* tetragonal MgNb2Ni3 in P4/mmm: r²SCAN+rVV10 density of states within about 0.2 eV of the Fermi level 0.671 states/eV per atom
* Sc2TiZn in P4/mmm: r²SCAN+rVV10 formation energy -0.14 eV/atom
* Ba2InBiO6 in Fm-3m: HSE06 hybrid DFT computed band gap 1.01 eV
* wurtzite-kesterite Cu2ZnSiS4, -1% uniaxial strain parallel to [100]: DFT (PBEsol) computed band gap 1.70 eV [observed: unstrained Cu2ZnSiS4 (β): band gap 3.2 eV (approximate value)]
* tetragonal ordered MgSe0.25Te0.75 in I-42m, -0.8% biaxial strain parallel to (001): r2SCAN meta-GGA volume 31.6 Å³/atom
* La4NiPt3Zn2 in Cm: DFT (PBEsol) density of states within about 0.4 eV of the Fermi level 0.723 states/eV per atom, shear modulus (Hill average) 27.80 GPa, Young's modulus (Hill average) 76.13 GPa, highest zone-centre vibration of the computed cell 190.7 cm⁻¹, energy of mixing from La2Ni2Zn and La2Pt2Zn in the Immm structure -1.101 meV/atom, Poisson's ratio (Hill average) 0.369
* hexagonal InYAl in P6_3/mmc: r2SCAN meta-GGA formation energy -0.54 eV/atom
* trigonal CdHg2Te3 in P3m1: TM volume 34.7 Å³/atom
* InAl7N5AsP2 in Pm, +1% uniaxial strain along [010]: DFT (PBEsol) volume 14.5 Å³/atom
* tetragonal Sr2InO3Cl in P4/nmm: r²SCAN+D3(BJ) lowest optical phonon at the zone centre (negative if imaginary) -52.18 cm⁻¹, mean electronic relative permittivity 3.571, long-wavelength refractive index (mean over directions) 1.890, birefringence (extraordinary less ordinary index) -0.003
* cubic SrZrF6 in Fm-3m: r2SCAN meta-GGA (remark: without LO-TO splitting) highest zone-center phonon 621 cm-1
* tetragonal Cu2HgSiSe4 in I-42m, under biaxial strain of -4.5% in the (001) plane, other dimensions fixed: DFT (PBEsol) (remark: without LO-TO splitting) highest zone-center phonon 456 cm-1